Simulation summary

HSE run on alpha-alumina (R-3c), N–Mg complex (N_{O}–Mg_{Al}), charge +3, spin 1/2, about C1 symmetry, nucleus: Al with 5 O at 1.73 to 1.92 Å, 2.34 Å from the atom with the most spin (remark: the isotropic part lacks core polarization) finished: principal ²⁷Al hyperfine value (smallest in size) = -1.06 MHz, principal ²⁷Al hyperfine value (middle in size) = -3.54 MHz, principal ²⁷Al hyperfine value (largest in size) = -5.36 MHz
HSE run on AlN (aluminum nitride), N–Ga complex (N_{i}–Ga_{Al}), charge +2, spin 1/2, about C1 symmetry, nucleus: Al with 5 N at 1.85 to 2.27 Å, 1.94 Å from the atom with the most spin (remark: the isotropic part lacks core polarization) finished: principal ²⁷Al hyperfine value (smallest in size) = 0.21 MHz, principal ²⁷Al hyperfine value (middle in size) = 0.46 MHz, principal ²⁷Al hyperfine value (largest in size) = 10.7 MHz